Crystal, Symmetry, Theory, net spin moment [Bohr magnetons per atom]
AcPdGe2, Immm, DFT (r2SCAN), 0.00
NiAs-type CuSn, P63/mmc, DFT (r2SCAN), 0.00
Ba2 H1 Pt2, Pmmn, DFT (r2SCAN), 0.00
Ge1 La3, Pm-3m, DFT (PBE), 0.00
Ni4ZnB4, Pmmn, DFT (r2SCAN), 0.00
Ag2 Cs2 S4 Sn1, P42/mcm, DFT (r2SCAN), 0.00
F3 Mg1 Na1, Pnma, DFT (r2SCAN), 0.00
Ca1 H1 O4 V1, P1, DFT (r2SCAN), 0.00
O16 Pt7 Te1, C2/m, DFT (r2SCAN), 0.00
BaRh2, Fd-3m, DFT (PBE), 0.00
Au1 Ba2 Ir1, Fm-3m, DFT (PBE), 0.00
Cu1 Se3 Y4, I4/mmm, r²SCAN+rVV10, 0.00
Pb4PtTi3O12, I4mm, DFT (r2SCAN), 0.00
Sr2GaNbO6, I4/m, DFT (r2SCAN), 0.00
Ca1 H4 O4 P2, C2/c, r²SCAN+rVV10, 0.00
C1 La1 N3 Th3, Pm-3m, DFT (r2SCAN), 0.00